Calculated properties

compound & symmetry & system & theory & result \\
\hline
CuPrBaTe$_3$ & Cmcm, #63 & - & r2SCAN+rVV10 & nearest neighbours (Cu–Te) 2.65 Å; nearest neighbours (Pr–Te) 3.11 Å; nearest neighbours (Ba–Te) 3.46 Å \\
ordered NbSe$_{0.5}$S$_{1.5}$ & P3m1, #156 & - & r2SCAN+rVV10 & hydrostatic bulk modulus 36.7 GPa \\
BaV2TeO8 & P21/c & - & r2SCAN shifted to the HSE06 gap & refractive index at 589 nm (at 6° from c) 2.05; refractive index at 589 nm (along b) 2.15; refractive index at 589 nm (nearly perpendicular to the bc plane) 2.18 \\
Ag$_2$La$_2$Sr & P4/mbm, #127 & - & DFT-r2SCAN & width of hyperbolic range 0.00 eV; mean interband ε2 from 800 to 2500 nm 37 \\
MgCaSiO$_4$ & Pnma, #62 & - & DFT-r2SCAN & nearest neighbours (Si–O) 1.62 Å; nearest neighbours (Mg–O) 1.98 Å; nearest neighbours (Ca–O) 2.27 Å \\
ZrCo4Ag & F-43m & - & DFT-r2SCAN & unscreened plasma energy of free electrons 3.89 eV; plasmonic quality −ε1/ε2 at 633 nm 0.24; sunlight absorbed by an opaque piece 38 %; daylight through a 10 nm film 22 %; mean interband ε2 from 800 to 2500 nm 48 \\
Mg$_2$CaP$_2$ & P$\bar{3}$m1, #164 & - & DFT-r2SCAN & elastic constant (C11) 127 GPa; elastic constant (C12) 40.0 GPa; elastic constant (C13) 29.0 GPa; elastic constant (C33) 107 GPa; elastic constant (C44) 49.6 GPa; elastic constant (C14) -1.6 GPa \\
MoO2(OH)2·H2O & Pc & - & r2SCAN+rVV10 & mean Bader basin volume (Mo) 9.1 Å³; mean Bader basin volume (O) 16.0 Å³; mean Bader basin volume (H) 1.8 Å³ \\
Pt$_9$ZrSb$_2$ & P4/mmm, #123 & - & DFT-r2SCAN & states at Fermi level with spin-orbit coupling 0.55 per eV per atom \\
LaNi3As2 & C2/m & - & DFT-r2SCAN & unscreened plasma energy of free electrons 2.86 eV; least unscreened plasma energy over polarisations 2.40 eV; lowest plasmon 15.71 eV; sunlight absorbed by an opaque piece 47 %; daylight through a 10 nm film 30 %; width of hyperbolic range 0.00 eV \\
CaRhAuGa2 & P4/nmm & - & DFT-r2SCAN & absorption of a small sphere in water (400 to 700 nm) 24 μm²/μm³; absorption of a small sphere in water (700 to 1350 nm) 4.7 μm²/μm³ \\
Ni$_{15}$Mn$_2$La$_2$ & R$\bar{3}$m, #166 & - & DFT-r2SCAN & net magnetic moment 0.78 μB per atom \\
PtNi$_2$Sb & P4/mmm, #123 & - & DFT-r2SCAN & electrons per atom (filled shells, Ni 3d) 8.9; band centre from the Fermi level (filled shells, Ni 3d) -1.93 eV; electrons per atom (filled shells, Pt 5d) 9.1; band centre from the Fermi level (filled shells, Pt 5d) -4.09 eV; electrons per atom (filled shells, Sb 5s) 1.6; band centre from the Fermi level (filled shells, Sb 5s) -10.99 eV \\
MgFr$_2$F$_4$ & I4/mmm, #139 & - & DFT-r2SCAN & mean Bader basin volume (Fr) 36.2 Å³; mean Bader basin volume (Mg) 4.8 Å³; mean Bader basin volume (F) 14.9 Å³ \\
AgIrMg$_5$ & P4/mmm, #123 & - & DFT-r2SCAN & mean Bader charge (Mg) 1.46 e; mean Bader charge (Ir) -4.77 e; mean Bader charge (Ag) -2.54 e \\
RhMg$_2$Si$_2$ & P4/mbm, #127 & - & DFT-r2SCAN & electrons per atom (filled shells, Rh 4d) 8.6; band centre from the Fermi level (filled shells, Rh 4d) -2.68 eV; electrons per atom (filled shells, Si 3p) 3.5; band centre from the Fermi level (filled shells, Si 3p) -3.33 eV \\
N$_2$H$_8$MnCl$_6$ & I4/m, #87 & - & r2SCAN+U+rVV10 shifted to the HSE06 gap & refractive index at long wavelengths 2.01; electronic permittivity 4.03; refractive index at 589 nm 2.25; birefringence at long wavelengths 0.023; birefringence at 589 nm 0.002; onset of direct absorption at 1 per μm 2.39 eV \\
Al$_6$Sr$_4$PoO$_{12}$ & I$\bar{4}$3m, #217 & - & DFT-r2SCAN & field gradient Vzz (Sr) 8.38 ×10²¹ V/m²; field gradient's asymmetry (Sr) 0.00; quadrupole coupling size (Sr) 61.8 MHz; highest NQR line (Sr) 10.3 MHz; field gradient Vzz (Al) 1.52 ×10²¹ V/m²; field gradient's asymmetry (Al) 0.00 \\
KMnP2Se7 & P1 & - & r2SCAN+rVV10 & net magnetic moment 0.36 μB per atom \\
Ta2VC2 & C2/m & - & DFT-r2SCAN & elastic constant (C46) -12.6 GPa \\
GdS$_2$H$_2$Cl & P2$_1$/m, #11 & - & DFT-HSE06 & calculated least direct gap 3.34 eV \\
SrSn2Se3 & Immm & - & r2SCAN+rVV10 & volume 28.3 Å³ per atom \\
Ir$_3$MgSr$_2$As$_4$ & P$\bar{4}$m2, #115 & 193Ir Mössbauer spectrum & DFT-r2SCAN & mean isomer shift against Ir metal -0.27 mm/s \\
CsCO$_2$N$_5$ & C2/c, #15 & - & DFT-r2SCAN & electrons per atom (filled shells, N 2p) 3.0; band centre from the valence band top (filled shells, N 2p) -3.29 eV \\